Calculated properties

In0.32Sn0.28Zn0.2Zr0.2O1.64 glass | r2SCAN+rVV10 (remark: a learned potential made the glass; this method failed its lab check; its conductivities tend to be low) | κ_AF(300 K) 0.858 W/(m·K) | thermal diffusivity (300 K) 0.339 mm²/s